- SrCaWO5 (P1, triclinic): LAK me* 3.40 m_e
- CuSn2GaO4 (C2/m), (100) surface, 11.3 Å film: mBEEF (remark: doubtful: it includes the strain energy of another functional's geometry) E_surf 0.1 J m⁻²
- K2NaMnCl6 (I4/m, tetragonal): r2SCAN+rVV10 maximum local spin moment 3.733 Bohr magnetons
- KAuTe2 (P4/mbm, tetragonal), Sb replacing Te, 1/16 substitution: LDA net μ_spin per cell 0.998 Bohr magnetons, maximum local spin moment 0.220 Bohr magnetons
- SrAsH (P21/m), (110) surface, 12.6 Å film: r2SCAN+D3(BJ)+SOC CBM depth below vacuum 2.6 eV
- Ga6AlAs7 (R3, rhombohedral), neutral vacant Ga site (site 2 of 2), supercell size: 42 atoms: HSE06 calculated HOMO-LUMO gap 0.000 eV
- (010) URuB4 surface (Cmmm, orthorhombic), 14.0-Å-thick slab: r2SCAN E_surf 2.9 J m⁻²
- Ni3CuAl4 (Im-3m), Zn substituting for Al, 1 in 16: LDA DOS within ~0.4 eV of EF 0.359 states/eV per atom
- Li4Mn2Br7Cl (P1, triclinic), dopants on nearby sites: PBEsol net μ_spin per cell 20 Bohr magnetons, maximum local spin moment 4.474 Bohr magnetons, pairwise interaction energy ΔE_int (positive = repulsive) 0.014 eV
- (100) Mn2Ge surface (I4/mmm, tetragonal), 8.8-Å-thick slab: PBEsol E_surf 1.9 J m⁻²
- (10-11) Au4InGa2 surface (R-3m, rhombohedral), 10.9-Å-thick slab: HISS DOS within ~0.2 eV of EF 0.281 states/eV per atom
- Ta3NbC2N2 (P3m1, trigonal), neutral vacant N site (next to 4 Ta), supercell size: 32 atoms: MS-B86bl DOS within ~0.4 eV of EF 0.477 states/eV per atom